First-principles data

With rev-vdW-DF2//r²SCAN+rVV10, we obtain for dicarbonyl(methylcyclopentadienyl)(nitrosyl)molybdenum adsorbed on a full inhibitor layer of acetic acid (bound by AcOH → C2H3O* + O* + ½ H2; 3.9 per nm²) on clean Mo(110) (surface cell area 1.54 nm²) (remark: not checked against measurements) an E_ads of the molecule (negative = bound) of -0.63 eV. Calculations on tricarbonyl(trimethylenemethane)ruthenium adsorbed on a full inhibitor layer of butanoic acid (bound by nPrCOOH + OH* → C4H7O2* + H2O; 3.4 per nm²) on amorphous SiO₂ with 4.1 OH/nm² (surface cell area 1.45 nm²) with rev-vdW-DF2//r²SCAN+rVV10 (remark: not checked against measurements; one patch of a glass that a learned potential made; the slab has a lower form) yield an E_ads of the molecule (negative = bound) of -0.63 eV.